At the B2GP-PLYP-D3(BJ)//ωB97X-D3(BJ) level, the gas-phase DEA reaction SbOF$_2$ + e⁻ → SbOF + F⁻ (remark: not checked against measurements) shows a thermochemical onset at 0 K of -0.55 eV. According to HSE06-D3(BJ)//r2SCAN+rVV10, the reaction [CHO2]* + Ru(tmm)(CO)3 → [CHO2]Ru(tmm)(CO)2* + CO (Ru(tmm)(CO)3 = tricarbonyl(trimethylenemethane)ruthenium) at a full inhibitor layer of HCOOH (bound by HCOOH + OH* → CHO2* + H2O; 1.4 per nm²) on methylated amorphous SiO$_2$ as a model for SiOCH, with 2.8 Si–CH$_3$ nm⁻² and 1.4 OH nm⁻² (1.45 nm² periodic slab model) (remark: not checked against measurements; an unconfirmed saddle; one patch of a glass that a learned potential made; the slab may have a lower form) has an apparent activation energy relative to the separated reactants of 1.43 eV and a reaction barrier from the adsorbed state of 1.99 eV.